First-principles data

At the DFT-r2SCAN level, Zn_Al near the a-Al2O3/a-In3GaZn2O8 interface (2.3 Å into the amorphous Al2O3 from interface 2, at a site bonded to 4 O, Fermi level at the VBM of amorphous In3GaZn2O8, against hcp Zn and fcc Al) (remark: one site in one model; not checked against measurements) shows a defect formation energy E_f for q = 0 of 6.43 eV and a defect formation energy E_f for q = -1 of 5.89 eV. At the transition-state theory on RPBE//r2SCAN+rVV10 level, the ligand transfer F* + NbCl5 → Cl* + NbFCl4, which hands Cl to a top Al atom (originally bonded to 2 O and 2 F) on amorphous Al2O3 (7.2 F nm⁻²) (cell area 1.11 nm²) (remark: r2SCAN+rVV10 missed its lab check on barriers; a higher saddle may lie on the way; one patch of a glass that a learned potential made; the surface is metastable, as it has a lower form) shows a log10(rate/s⁻¹) per free site, from the gas at 1 Torr and 250 °C of -6.4 and a log10(rate/s⁻¹) per free site, from the gas at 1 Torr and 350 °C of -5.4. At the HSE06 (relaxed in HSE06) level, F on O's site in amorphous In-Ga-Zn oxide (In:Ga:Zn = 1:4:1) (at an O site originally bonded to Ga at 1.82 Å, Ga at 2.03 Å, Ga at 2.18 Å, In at 2.34 Å) (remark: a learned potential made the glass; not checked against measurements; one site in one model) shows a (+/-) transition level below the conduction band of -0.19 eV. According to HSE06 on r2SCAN geometries, an O atom (bonded to 2 In and 1 Ga; 3.07 Å from the defect) at interstitial H (charge -1; as H on metal; nearest metals In at 1.8 Å, In at 2.0 Å, Zn at 2.4 Å, Zn at 2.7 Å and In at 3.2 Å) in amorphous multicomponent oxide with In, Ga and Zn cations in a mole ratio of 2:1:2 (remark: such values missed their lab check; a learned potential made the glass; usually not the lowest form at this charge) has a ¹⁷O quadrupole coupling constant (C_Q) of 4.41 MHz.